Simulation summary

According to a mean-field microkinetic model on optB88-vdW//rev-vdW-DF2 (worse than guessing on published processes), CoSi2 deposition on silicon-terminated CoSi2(111) by thermal ALD with alternating exposures to Co(C5H7O2)2 (first) and SiH3Cl (doses: 10 Pa for 2 s then 100 Pa for 10 s, with 5 s purges, acac: acetylacetonate) (remark: this model missed its lab check; growth from the precursor alone may be false; the model has no sink for the precursor's carbon, so any that stays limits growth; saturation is unsure, as dense layers rebuild the surface; no growth of CoSi2, with solid SiO2 favoured; that may be false, as this functional puts deposition too far uphill) has a net Co gain per ALD cycle at a substrate temperature of 200 °C of 0.00 atoms/nm², a net Si gain per ALD cycle at a substrate temperature of 200 °C of 0.00 atoms/nm², a net Co gain per ALD cycle at a substrate temperature of 300 °C of 0.00 atoms/nm², a net Si gain per ALD cycle at a substrate temperature of 300 °C of 0.00 atoms/nm², a net Co gain per ALD cycle at a substrate temperature of 400 °C of 0.00 atoms/nm² and a net Si gain per ALD cycle at a substrate temperature of 400 °C of 0.0056 atoms/nm².
According to a mean-field microkinetic model on optB88-vdW//rev-vdW-DF2 (worse than guessing on published processes), thermal ALD of CoSi on Co/Si-terminated CoSi(100) from CoCl2, then SiH2Cl2 (doses: 10 Pa for 2 s then 100 Pa for 10 s, with 5 s purges) (remark: this model missed its lab check; growth from the precursor alone may be false; some by-products' volatility is assumed; self-limited growth, off the film's composition) has a net Co gain per ALD cycle at a substrate temperature of 200 °C of 8.2 atoms/nm² and a net Si gain per ALD cycle at a substrate temperature of 200 °C of 15 atoms/nm².